Simulation summary

With BLYP, we obtain for Rb6Na2Au4BiSb3 (Cm) (remark: doubtful: it includes the strain energy of another functional's geometry) an enthalpy of mixing ΔH_mix from the Pm end members Rb3NaAu2Sb2 and Rb3NaAu2Bi2 of 2.447 meV per atom.
Calculations on the (10-11) surface of Rh2ZnSn4 (R-3m) (11.1 Å film) with HSE12s (remark: doubtful: it includes the strain energy of another functional's geometry) yield a surface energy per unit area of 0.9 J/m^2.
Calculations on Ru2CoAl2 (I4/mmm) with HSE06 (remark: doubtful: it includes the strain energy of another functional's geometry) yield an E_f of -0.5 eV atom⁻¹.
With r2SCAN+D3(BJ), we obtain for a freestanding sheet of BiSbTe3 (R3m) (1-layer) (remark: doubtful) a conduction band minimum below the vacuum level of 4.3 eV.
Calculations on Ga incorporated on the Ge sublattice (Ga_Ge) in BaMg2Zn2Ge2 (R-3m) (1 of 8 replaced) with r2SCAN yield a cell parameter a of 4.477 angstrom, a length of lattice vector c of 26.39 angstrom, a doped-site bond distance d_avg, averaged over the 7 nearest neighbours of 2.800 angstrom and a lattice volume change on a per-atom basis of 0.077 %.
With r2SCAN+SOC, we obtain for the (101) surface of Ti5RhSb2 (I4/mcm) (11.5 Å film) (remark: doubtful: it includes the strain energy of another functional's geometry) a surface energy per unit area of 1.6 J/m^2.
Calculations on Bi incorporated on the Mg sublattice (Bi_Mg) in MgAu2F8 (P2_1/c) (1 of 4 replaced) with HSE06 yield a calculated E_gap (HOMO-LUMO) of 2.562 eV, a cell spin magnetic moment of 1 μ_B and a largest atomic spin magnetic moment of 0.645 μ_B.
Calculations on a (010) slab of lithium oxide (Pnma) (6.2 Å thick film) with HSE06 yield a VBM depth below vacuum of 4.7 eV.